Computed values

| Crystal | System | Theory | Remark | Binding energy of occupied level 1, counted from the highest, with levels of like energy grouped [eV] | Binding energy of occupied level 2, counted from the highest, with levels of like energy grouped [eV] | Binding energy of occupied level 3, counted from the highest, with levels of like energy grouped [eV] | Binding energy of occupied level 4, counted from the highest, with levels of like energy grouped [eV] | Binding energy of occupied level 5, counted from the highest, with levels of like energy grouped [eV] | Binding energy of occupied level 6, counted from the highest, with levels of like energy grouped [eV] |
|---|---|---|---|---|---|---|---|---|---|
| gaseous IrOCl2 | name: dichlorooxoiridium | G0W0@ωB97X-D3(BJ)//ωB97X-D3(BJ) | not checked against measurements | 9.9 | 9.9 | 10.2 | 10.3 | 10.6 | 12.4 |